antifluorite magnesium germanide by GGA-PBEsol → ρ 3.124 g/cm3, mean distance to the closest neighbouring atom 2.756 Å, cell parameter a 6.364 Å, ⟨d⟩ from the Ge site to its 8 NNs 2.756 Å; vs lab value: density 3.08 g/cm³ (antifluorite), a = 6.38 Å (300 K)
GeGaSbS$_4$ (R3m, No. 160) by rev-vdW-DF2 → ρ 4.345 g/cm3, mean distance to the closest neighbouring atom 2.537 Å, cell parameter a 3.723 Å, lattice parameter c 37.48 Å, ⟨d⟩ from the Ga site to its 6 NNs 2.544 Å
Hf3Nb2S10 (I4/mmm) by r²SCAN → ρ 5.990 g/cm3, mean distance to the closest neighbouring atom 2.647 Å, cell parameter a 4.340 Å, lattice parameter c 30.67 Å, S-site bond distance averaged over the first neighbor shell 2.879 Å
TiSi$_4$C$_5$ (R3m, No. 160) by GGA-PBE → ρ 3.315 g/cm3, mean distance to the closest neighbouring atom 1.909 Å, cell parameter a 3.140 Å, lattice parameter c 38.77 Å, ⟨d⟩ from the Ti site to its 4 NNs 2.005 Å
B$_5$AlSb$_6$ (Cm, No. 8) by GGA-PBEsol → ρ 5.724 g/cm3, mean distance to the closest neighbouring atom 2.295 Å, cell parameter a 12.64 Å, unit cell dimension b 3.789 Å, lattice parameter c 10.87 Å, conventional unit cell angle β 115.3 deg
TaSbSe$_5$ (I4mm, No. 107) by GGA-PBEsol → ρ 3.708 g/cm3, mean distance to the closest neighbouring atom 2.485 Å, cell parameter a 6.496 Å, lattice parameter c 14.81 Å, ⟨d⟩ from the Se site to its 2 NNs 2.624 Å
cubic KTO, under biaxial strain of +1.6% in the (001) plane by GGA-PBEsol → ρ 6.823 g/cm3, mean distance to the closest neighbouring atom 2.172 Å, shortest O nearest-neighbour distance 1.985 Å, longest O–neighbour distance in the first coordination sphere 2.027 Å, relative change in the (001) interplanar spacing -0.526 %; vs lab value: unstrained KTaO3 (cubic perovskite, Pm-3m): density 7.012 g/cm³
Co$_3$Ni$_3$Cd$_2$N$_2$ (P-4m2, No. 115) by GGA-PBEsol → ρ 9.214 g/cm3, mean distance to the closest neighbouring atom 2.050 Å, cell parameter a 3.789 Å, lattice parameter c 7.605 Å